DFT results

| formula | space group | system | theory | remark | ionization potential [eV] |
|---|---|---|---|---|---|
| Mg$_{3}$S$_{2}$Se(010) slab | Immm | 7.9 Å thick layer | HISS | - | 5.81 |
| orthorhombic perovskite sodium iron trifluoride(100) slab | - | 11.3 Å thick layer | HISS | doubtful: this k-mesh is coarse for a metal | 6.41 |
| Cd2SSe | I-42d | (110) surface, 6.3 Å film | r2SCAN | - | 5.99 |
| MgCd2Zn3S6 | P31m | (10-10) surface, 5.9 Å film | AM05 | - | 6.15 |
| NdAlH$_{6}$(11-20) slab | R-3m | 15.7 Å thick layer | v2-sregTM | doubtful | 5.48 |
| Cu2ZnSiSSe3 | Cm | (010) surface, 7.7 Å film | r2SCAN+rVV10 | - | 5.56 |
| rhombohedral KO$_{3}$I(11-20) slab | - | 12.3 Å thick layer | PBEsol | - | 5.97 |
| Cs$_{2}$MgCl$_{4}$(100) slab | I4/mmm | 12.6 Å thick layer | MVS | - | 6.15 |